{"formula": "InAl7P5As3", "sg": "Cm", "xc": "DFT-PBEsol", "theoretical largest spacing between adjacent energy levels near the Fermi level [eV]": 1.241, "theoretical energy gap between occupied and unoccupied states [eV]": 1.241}
{"formula": "(101)-oriented Hf3Ge2 surface", "sg": "P4/mbm", "case": "8.1-Å-thick slab", "xc": "optB88-vdW", "work function [eV]": 3.98}
{"formula": "IrPt2S6", "sg": "C2/m", "case": "neutral point defect V_{Pt}, 27-atom supercell, referenced to the pure elements", "xc": "HSE06+D3(BJ)", "remark": "doubtful: it includes the strain energy of another functional's geometry", "energy of formation [eV]": 3.62}
{"formula": "ordered Hf0.2Zr0.8Se1.4Te0.6", "sg": "P3m1", "case": "neutral point defect V_{Zr} (site 4 of 4), 45-atom supercell, referenced to the pure elements", "xc": "r2SCAN+D3(BJ)+SOC", "remark": "doubtful: it includes the strain energy of another functional's geometry", "energy of formation [eV]": 8.15}
{"formula": "CdSbP", "sg": "C2", "xc": "HISS", "theoretical minimum direct band gap [eV]": 1.644, "reciprocal of the direction-averaged inverse hole effective mass [m_e]": 0.194}
{"formula": "ordered In0.5Al0.5P0.25Sb0.75", "sg": "P-4m2", "case": "neutral point defect Al_{P}, 32-atom supercell, referenced to the pure elements", "xc": "DFT-r2SCAN", "energy of formation [eV]": 2.23}
{"formula": "PtPdCuSn", "sg": "I-4m2", "case": "point defect Ni_{Pt}, on 1 of 8 sublattice sites", "xc": "DFT-PBEsol", "substitution energy E_sub [eV]": 0.57}
{"formula": "Sr3Pd4Sn7", "sg": "P-1", "case": "point defect Ag_{Pd} (5-fold site), on 1 of 8 sublattice sites", "xc": "DFT-PBEsol", "D(E) averaged from about 0.4 eV below to about 0.4 eV above EF [states/eV per atom]": 0.450}
{"formula": "Cs8K2Cu2O4TeS", "sg": "I4/mmm", "xc": "DFT-PBEsol", "alloy formation enthalpy from the P4/mmm parent compounds Cs4KCuO2Te and Cs4KCuO2S [meV/atom]": -0.803}
{"formula": "ScMoCr4", "sg": "F-43m", "case": "Co substituting for Cr, 25% Co", "xc": "rMS-RPBEl", "D(E) averaged from about 0.4 eV below to about 0.4 eV above EF [states/eV per atom]": 1.160}
{"formula": "AgCu3", "sg": "P4/mmm", "case": "neutral point defect V_{Cu} (next to 4 Ag and 8 Cu), 32-atom supercell", "xc": "DFT-HSE06", "D(E) averaged from about 0.4 eV below to about 0.4 eV above EF [states/eV per atom]": 0.235}
{"formula": "(100)-oriented Ti5Te surface", "sg": "Cmmm", "case": "8.1-Å-thick slab", "xc": "DFT-r2SCAN", "work function [eV]": 3.88}
{"formula": "(11-20)-oriented Pd3AuSn6 surface", "sg": "R-3m", "case": "6.6-Å-thick slab", "xc": "DFT-HSE06", "remark": "doubtful: it includes the strain energy of another functional's geometry", "surface energy γ [J/m²]": 0.72}
{"formula": "ordered Pt2Al2.5In0.5", "sg": "Cm", "xc": "HISS", "theoretical energy band gap [eV]": 0.00}
{"formula": "Co3Sn2", "sg": "R-3m", "case": "neutral point defect Co_{Sn} (6-fold site), 30-atom supercell", "xc": "DFT-r2SCAN", "D(E) averaged from about 0.4 eV below to about 0.4 eV above EF [states/eV per atom]": 0.611, "spin polarization around the Fermi energy [%]": -37.48, "total spin moment per cell [μB]": 30.02, "highest spin moment of any atom [μB]": 2.133}
{"formula": "(110)-oriented Sc4ZrRh5 surface", "sg": "P4/mmm", "case": "9.1-Å-thick slab", "xc": "DFT-r2SCAN", "surface energy γ [J/m²]": 1.73}
{"formula": "Fe8Zn", "sg": "I4/mmm", "xc": "DFT-PBEsol", "vt (polycrystal) [km/s]": 3.066, "Debye temperature from elastic wave velocities [K]": 456.3}
{"formula": "ZrInTe", "sg": "I4/mmm", "case": "(100) surface, 8.0 Å film", "xc": "r2SCAN+SOC", "remark": "doubtful: it includes the strain energy of another functional's geometry", "surface energy γ [J/m²]": 0.97}
{"formula": "Ti3AlC2", "sg": "P63/mmc", "case": "Sb substituting for Al, 1 in 8", "xc": "DFT-r2SCAN", "substitution energy E_sub [eV]": -0.61}
{"formula": "YbNi2Sn", "sg": "Pm-3m", "xc": "rMS-RPBEl", "remark": "4f levels left out", "theoretical energy band gap [eV]": 0.00}
{"formula": "MnFe5Ge3", "sg": "P-31m", "case": "point defect Co_{Mn} (8-fold site), on 1 of 4 sublattice sites", "xc": "DFT-PBEsol", "remark": "doubtful", "substitution energy E_sub [eV]": -0.25}
{"formula": "ordered Sc0.375In0.375Ga0.25N", "sg": "P2/m", "case": "point defect Mg_{Ga} (site 2 of 2), on 1 of 4 sublattice sites", "xc": "DFT (LDA)", "theoretical largest spacing between adjacent energy levels near the Fermi level [eV]": 1.210, "theoretical energy gap between occupied and unoccupied states [eV]": 0.000}
{"formula": "(010)-oriented SrZnSn2 surface", "sg": "P2_1/m", "case": "13.5-Å-thick slab", "xc": "HISS", "theoretical energy band gap [eV]": 0.00}
{"formula": "ordered Ba0.5Sr1.5RhH5", "sg": "Pmm2", "xc": "DFT-HSE06", "theoretical energy band gap [eV]": 1.01}